We ran r2SCAN+rVV10 with HSE06 band edges on a bilayer with HfNBr on top of PbI$_2$ and found that its CBO (HfNBr − PbI$_2$) is 0.229 eV.
We ran DFT (r2SCAN) on Zr$_3$SiC (Cmcm, orthorhombic) and found that its rigidity modulus is 98 GPa and its Young's modulus E is 243 GPa.